First-principles data

- WGeSi2O8 in P3m1: GGA-PBE average volume per atom 20.9 Å^3/atom
- PdS2 (palladium disulfide) in P-3m1, No. 164, at 3 GPa: optB88-vdW density of electronic states g(E) within roughly 0.2 eV on either side of the Fermi level 0.330 states/eV per atom
- Ni10Zn3Si3 in Amm2, No. 38: GGA-PBE density of electronic states g(E) within roughly 0.4 eV on either side of the Fermi level 0.508 states/eV per atom
- Si2GeC in P-4m2, No. 115, -0.8% uniaxial strain along [110]: DFT-LDA average volume per atom 14.7 Å^3/atom